Calculated properties

With LC-ωPBE-D3(BJ)/SMD//B3LYP-D4, we obtain for neutral Ti–O bond hydrolysis in Ti(OH)₃–OTi(OH)₃ (TiO₂ cluster model) in water (1 extra explicit H2O, pure water with no added etchant, hydrolytic mechanism) (remark: this method missed its lab check; includes the metal's uptake of water; the metal may hold too few waters; forms with a further bridge, which can be much lower, were left out) a relative Gibbs energy of the pre-reactive complex (25 °C, separated reactants as zero) of 12.7 kJ/mol, a ΔG‡ (Ti–O cleavage, 25 °C, vs. separated reactants) of 48.4 kJ/mol and a ΔG of the product complex vs. separated reactants (25 °C) of 36.5 kJ/mol.

Calculations on wet-etch cleavage of the B–N linkage in B(NH₂)(OH)–NHB(NH₂)₂ by HF in aqueous solution, a cluster model for boron nitride (3 additional explicit water molecules, 1 M etchant, associative mechanism) with PBE0-D3(BJ)/SMD//B3LYP-D4 (remark: this method missed its lab check) yield a relative Gibbs energy of the pre-reactive complex (25 °C, separated reactants as zero) of 6.0 kJ/mol, a ΔG of TS1 for B-F bond formation at 25 °C with respect to the separate reactants of 37.1 kJ/mol, a free energy of intermediate 1 (adduct) at 25 °C with respect to the separated reactants of -15.9 kJ/mol, a second-intermediate free energy referenced to the free reactants (adduct, 25 °C) of 7.0 kJ/mol, a relative Gibbs energy of intermediate 3 (adduct, 25 °C, separated reactants = 0) of 1.7 kJ/mol and a TS4 Gibbs energy ΔG referenced to the separate reactants at 25 °C (B–N bond rupture) of 23.5 kJ/mol.

Calculations on HBr-induced splitting of In(OH)₂(H₂O)-SbH₂ (InSb model cluster) at its In–Sb bond under aqueous conditions (3 additional explicit water molecules, 1 M preassociated etchant, incoming ligand binds to the metal first) with r2SCAN-D4/SMD//B3LYP-D4 (remark: this method missed its lab check; includes the metal's uptake of water; the metal may hold too few waters) yield a relative Gibbs energy of the pre-reactive complex (25 °C, separated reactants as zero) of -58.8 kJ/mol, a ΔG(INT1) at 25 °C relative to separated reactants (scissile bond intact, incoming non-water ligand coordinated to the metal) of -75.7 kJ/mol, a relative free energy of the second transition structure (H transfer) at 25 °C, with the sum of the isolated reactants set to zero of 49.8 kJ/mol, a second-intermediate free energy referenced to the free reactants (bond not yet broken, entering group other than water bonded to the metal, 25 °C) of 1.4 kJ/mol, a G(TS3, In-Sb breaking) − ΣG(isolated reactants) at 25 °C of 20.5 kJ/mol and a ΔG of the product complex vs. separated reactants (25 °C) of -8.7 kJ/mol.

Calculations on the aqueous cleavage of the Si-Si bond of SiH(SiH3)2-SiH3 (a cluster model of silicon) by HF2⁻ (no further explicit waters, etchant at 1 mol/L, direct path with no adduct) with r2SCAN-D4/SMD//B3LYP-D4 (remark: this method missed its lab check; with so few waters the separated reactants lie too high, so the etchant seems too reactive) yield a relative Gibbs energy of the pre-reactive complex (25 °C, separated reactants as zero) of 24.3 kJ/mol, a Gibbs energy at 25 °C of transition state 1 (Si–F formation with Si–Si scission) with respect to the infinitely separated reactants of 87.1 kJ/mol, a Gibbs free energy change from the separated reactants to the bond-cleaved intermediate bearing a new group on the central atom at 25 °C of 81.3 kJ/mol, a relative free energy of the second transition structure (H transfer) at 25 °C, with the sum of the isolated reactants set to zero of 80.3 kJ/mol and a ΔG of the product complex vs. separated reactants (25 °C) of -49.8 kJ/mol.